Simulation summary

When the (11-20) surface plane of AsGa<sub>2</sub>InN<sub>2</sub> in P3m1 (5.3 Å thin film) is calculated with GGA-PBEsol, the theoretical minimum direct energy gap is 0.811 eV.
When Al<sub>2</sub>BLaRu<sub>2</sub> in P4/mmm is calculated with GGA-PBEsol, the density of states N(E) averaged over approximately E<sub>F</sub> ± 0.4 eV is 0.406 states/eV per atom.
When arsenic substituting for tellurium (next to 2 Hg and 2 Zn) in HgTe<sub>4</sub>Zn<sub>3</sub> in Pmm2 (on 1 of 16 sublattice sites) is calculated with GGA-PBEsol, the theoretical max. energy gap near E<sub>F</sub> is 0.561 eV and the theoretical E<sub>LUMO</sub> − E<sub>HOMO</sub> is 0.000 eV.
We ran r2SCAN+rVV10 on ruthenium substituting for titanium in AlCTi<sub>2</sub> MAX phase (on 1 of 16 sublattice sites) and found that its density of states N(E) averaged over approximately E<sub>F</sub> ± 0.4 eV is 0.425 states/eV per atom.
When the (100) surface plane of Au<sub>2</sub>Cu in Pnma (8.3 Å thin film) is calculated with GGA-PBEsol, the average nearest-neighbor distance is 2.664 Å, the film thickness (nucleus to nucleus) is 7.204 Å and the shortest interatomic distance is 2.619 Å.
When the (001) surface plane of Al<sub>6</sub>CuRh<sub>5</sub> in Immm (12.8 Å thin film) is calculated with HSE (remark: doubtful: it includes the strain energy of another functional's geometry), the surface energy σ is 1.8 J/m².
We ran PET-OMAD-S (machine-learned potential) on Hf<sub>6</sub>La<sub>7</sub>Y in Amm2 and found that its highest phonon frequency at q = 0 for the cell used in the calculation is 128.7 cm⁻¹ and its ΔH<sub>mix</sub> relative to Y<sub>4</sub>Hf<sub>3</sub> (I4/mmm) and La<sub>4</sub>Hf<sub>3</sub> (I4/mmm) is 8.604 meV/atom.
When a neutral silver-site vacancy in AgAlAu<sub>2</sub> in P4/mmm (vs. pure elements, 32 atoms/cell) is calculated with SCAN+rVV10 (remark: doubtful: it includes the strain energy of another functional's geometry), the energy of formation is 1.0 eV.